amorphous In-Ga-Zn oxide (In:Ga:Zn = 2:1:1), In atom (bonded to 6 O; 2.69 Å from the defect) at an O vacancy (charge 0; the missing O was bonded to 2 In and 1 Ga; nearest metals In at 1.6 Å, In at 1.8 Å, In at 2.7 Å, Ga at 2.8 Å and Ga at 3.4 Å) by LAK on r²SCAN geometries (remark: such values missed their lab check, which had only other elements; a learned potential made the glass) -> C_Q (e²qQ/h) of ¹¹⁵In -130 MHz
3C-SiC (F-43m) at a substitutional Ge doping level of 7.6×10²⁰/cm³ (1.56% of C sites), neutral dopants arranged periodically, fixed undoped r2SCAN cell, without spin-orbit interaction by r2SCAN (remark: not checked against measurements; the valence band edge is ill-defined) -> energy shift upon doping of the lowest component of the split valence band maximum -0.166 eV, weight of the lowest split VBM level in the spectral function 66 %, ΔE on doping of the 2nd-lowest split VBM level 0.482 eV, weight of the second-lowest split VBM level in the spectral function 31 %
initially clean Cu(111) after adsorption of 1.5 I atoms per nm², reaction I(g) → I(surface), 0.66 nm^2 surface supercell by rev-vdW-DF2//r²SCAN+rVV10 (remark: r2SCAN+rVV10 missed its lab check) -> average ΔE of reaction over the coverage range from zero to the present coverage -2.82 eV
β-Si<sub>3</sub>N<sub>4</sub>(0001) with 6.0 NH<sub>2</sub>/nm² and 6.0 NH/nm², band of the symmetric N-H stretch of NH2 bonded to Si (2 modes per cell) at the reacting site after the step N-MoF5* + NH3 → N-MoF4(NH2)* + HF (earlier: MoF6 binds at N-H and loses F as HF; one surface proton had also moved), supercell cross-section 1.5 nm² by r²SCAN+rVV10 (remark: such values missed their lab check in r2SCAN+rVV10; the product may have lower forms) -> harmonic wavenumber of the lowest mode in the band 3494 cm^-1, highest harmonic frequency in the band 3510 cm^-1
bare monoclinic HfO2(001), ordered monolayer of the phosphonic acid C12H27O3P (R-PO(OH)2 → RPO3H* + H*, R = dodecyl, H* on a surface anion), 3.79 molecules per nm², 1 per cell by rev-vdW-DF2 (remark: not checked against measurements; includes a rearrangement of the surface) -> reaction energy per molecule relative to the uncoated surface and gas-phase molecules (negative = favorable) -4.34 eV, areal reaction energy ΔE/A (uncoated surface and gas as reference, ΔE < 0 favorable) -16.4 eV/nm²
Ru(cyclo[CCHCHCHCHCH])(chd) adsorbed on Ru(10-11), chd: 1,3-cyclohexadiene by rev-vdW-DF2 -> shortest adsorbate-surface Ru-Ru bond length 2.53 Å, nearest-neighbour C_ads–Ru_surf distance 2.14 Å, maximum Ru–C bond distance in the adsorbate 2.25 Å, maximum C–C bond distance in the adsorbate 1.54 Å
free-standing GaSe monolayer with N at the Se site by HSE06 (remark: a lower bound, as the guest's own compounds aren't counted; not checked against measurements) -> formation energy of the neutral defect under Ga-rich conditions, with μ_N referenced to N<sub>2</sub> gas 1.21 eV, formation energy of the neutral defect under Se-rich conditions, with μ_N referenced to N<sub>2</sub> gas 2.63 eV
gas-phase dissociative ionization e⁻ + ZnMe2(NCMe) → ZnMe2 + MeCN⁺ + 2 e⁻, NCMe: acetonitrile by r²SCAN-D4//ωB97X-D3(BJ) (remark: not checked against measurements) -> minimum energy thermochemically required for the reaction at 0 K 11.85 eV
Sc–Hg pair (neutral atoms, isolated), lowest potential curve found, separated-atom asymptote set to zero by scalar-relativistic LDA (remark: not checked against measurements) -> interatomic potential at 2.2 Å 0.756 eV, interatomic potential at 2.4 Å -0.015 eV, interatomic potential at 2.6 Å -0.309 eV, interatomic potential at 2.8 Å -0.442 eV
amorphous In-Ga-Zn-O (In:Ga:Zn = 1:3:2), Zn atom (bonded to 5 O; 3.94 Å from the defect) at an O vacancy holding one H (charge +1; as H on metal; the missing O was bonded to 3 Ga; nearest metals Ga at 1.7 Å, Ga at 1.9 Å, Ga at 2.0 Å, Zn at 3.5 Å and Zn at 3.5 Å) by HSE06 on r²SCAN geometries (remark: such values missed their lab check; a learned potential made the glass) -> ⁶⁷Zn quadrupole coupling constant (C_Q) -11.8 MHz
the reaction cyclo[C(CH2)CHCHCHCH]* → cyclo[C(CH)CHCHCHCH]* + H* on Ni-terminated δ-Ni2Si(100) (axes b < a < c) by optB88-vdW//rev-vdW-DF2 (remark: the same calculation in rev-vdW-DF2 missed its lab check) -> activation barrier relative to the adsorbed reactant 1.27 eV, E<sub>TS</sub> relative to the gas-phase reactant -1.31 eV
gaseous MoO2HCl, name: chlorohydridodioxomolybdenum by PBE0-D3(BJ)//ωB97X-D3(BJ) (remark: not checked against measurements) -> vertical ionization potential 11.85 eV, adiabatic ionization energy (rearranged cation) 8.74 eV, EA_v 1.90 eV, adiabatic electron affinity (AEA) 2.46 eV, anion vertical detachment energy 2.90 eV
AlI adsorbed on Al/Sc-terminated Al3Sc(111) by detailed balance with unit sticking on optB88-vdW//rev-vdW-DF2 (remark: the same calculation in rev-vdW-DF2 missed its lab check on binding energies) -> common logarithm of the desorption rate coefficient k<sub>des</sub> in s⁻¹ at 200 °C -5.1, common logarithm of the desorption rate coefficient k<sub>des</sub> in s⁻¹ at 300 °C -1.4, common logarithm of the desorption rate coefficient k<sub>des</sub> in s⁻¹ at 400 °C 1.1
formation of the ZrF<sub>3</sub>(NH<sub>3</sub>)⁺/F⁻ ion pair in electron collisions with free ZrF<sub>4</sub>(NH<sub>3</sub>) molecules by B2GP-PLYP-D3(BJ)//ωB97X-D3(BJ) (remark: not checked against measurements) -> minimum energy thermochemically required for the reaction at 0 K 9.40 eV
gas-phase adduct of MoCl<sub>4</sub> with N<sub>2</sub>H<sub>4</sub> preceding protonolysis to Mo(NH<sub>2</sub>NH)Cl<sub>3</sub> and HCl, multiplicity = 3 by ωB97X-D3(BJ) -> Mo–Cl distance (bond broken in the reaction) 2.26 Å, bond order (Mayer) of the Mo–Cl bond broken on going from reactants to products 1.03, H–N distance (bond broken in the reaction) 1.02 Å, bond order (Mayer) of the H–N bond broken on going from reactants to products 0.98, Mo–N distance (bond formed in the reaction) 2.25 Å, Mayer bond index of the Mo-N bond that the reaction creates 0.50
gas-phase dissociative ionization e⁻ + Al(iPr)2 → Al(iPr) + iPr⁺ + 2 e⁻ by CCSD(T)//ωB97X-D3(BJ) (remark: not checked against measurements) -> minimum energy thermochemically required for the reaction at 0 K 8.86 eV
c-silicon, nickel at a substitutional site, net magnetization 1 μB (q = +1), 0 μB (q = 0) by HSE06 (remark: the spin is unsure) -> (+/0) thermodynamic transition level above the valence band edge 0.12 eV, (+/0) thermodynamic transition level below the conduction band edge 1.02 eV; vs measured: Si (Fd-3m): defect level above the valence band = 0.14 eV (single crystal, for Ni, donor), defect level above the valence band = 0.17 eV (single crystal, for Ni, donor, substitutional, DLTS)
Cu in place of one Rh atom 2.2 Å below the Rh(111) surface by RPBE on rescaled rev-vdW-DF2 geometries (remark: the same calculation in rev-vdW-DF2 missed its lab check on pure metals) -> Cu-for-Rh substitution energy vs. solid copper and rhodium 0.25 eV, ΔE<sub>seg</sub> (this site minus the equivalent site at 4.3 Å depth) -0.21 eV
dicobalt hexacarbonyl tert-butylacetylene adsorbed on TiN(111), with a full layer of NH in the places of the next N, molecular adsorption, coverage 0.68 nm⁻² by r²SCAN+rVV10 (remark: an idealized termination) -> total Bader charge summed over the adsorbate atoms, net of nuclear charge -0.44 e, work function change upon adsorption 1.38 eV, absolute value of the Hirshfeld magnetic moment on the adsorbate 0.47 μ_B
first transition state in the aqueous cleavage of the Si-O bond of Si(OH)2-O in the ring Si(OH)2O(Si(OH)2O)3 (a cluster model of SiO2) by HF with H3O⁺, 3 further explicit waters, etchant at 1 mol/L, its parts already together, associative path; at this point: Si-F forms and H transfer by B3LYP-D4/C-PCM -> Si–O_LG distance (LG: leaving group) 1.634 Å, magnitude of the imaginary frequency ν‡ 187 cm^-1, incipient Si–F bond length 2.143 Å, attack angle relative to the bond to the leaving group 85 °
Al(CH3)3 adsorbed on Al/Ni-terminated NiAl(110) precovered with 1.2 iPr-amd per nm², 1.64 nm² cell, iPr-amd: N,N'-diisopropylacetamidinate by optB88-vdW//rev-vdW-DF2 (remark: the same calculation in rev-vdW-DF2 missed its lab check on clean surfaces) -> adsorption energy ΔE<sub>ads</sub> (exothermic negative) -0.61 eV
BPSG oxide with atomic ratios B/Si = 3/14 and P/Si = 2/14 (simulation cell Si<sub>28</sub>B<sub>6</sub>P<sub>4</sub>O<sub>75</sub>), reaction P=O + H2O → P(OH)-OH of one molecule with one P=O bond, at one 1.45 Å bond picked as typical, with the attacked P bonded to O at 1.45, O at 1.57, O at 1.57 and O at 1.58 Å, and the double bond's O to P at 1.45 Å, the 1st of 2 such by r²SCAN on r²SCAN+rVV10 geometries (remark: barely checked against measurements; the glass is a bond-switching model; probably about 0.2 eV too low, to judge by coupled cluster on molecules) -> E(TS) − E(free molecule) − E(empty glass) 1.09 eV
surface reaction CHCCHC_ads → CCHC_ads + CH_ads over Ni(111) by RPBE//rev-vdW-DF2 (remark: not checked against measurements) -> reaction energy with each species adsorbed separately 0.42 eV
missing O atom near the interface of amorphous HfO<sub>2</sub> with amorphous InGa<sub>3</sub>Zn<sub>2</sub>O<sub>8</sub>, distance to interface 1 = 0.2 Å, in a-HfO<sub>2</sub>, nearest neighbors 2 × Hf, 1 × In by HSE06 (remark: one site in one model) -> M<sub>tot</sub> (spin) for charge state 0 0.00 μ_B, shortest interatomic distance across the vacant site, Hf-In, for charge state q = 0 2.97 Å